Calculated properties

deposition of rhodium on Rh(111) by thermal ALD cycles of Rh(CF3COCHCOCF3)(CO)2/HCOOH, doses: 10 Pa for 2 s then 100 Pa for 10 s, with 5 s purges, hfac: hexafluoroacetylacetonate; a mean-field microkinetic model on r²SCAN+rVV10//rev-vdW-DF2 (worse than guessing on published processes) (remark: this model missed its lab check; the model has no sink for the precursor's carbon, so any that stays limits growth; the slab's lower magnetic state isn't used; no growth of Rh, with solid C favoured; that may be false, as this functional puts deposition too far uphill; not yet steady); net Rh growth per cycle at 200 °C: 0.0073 atoms/nm²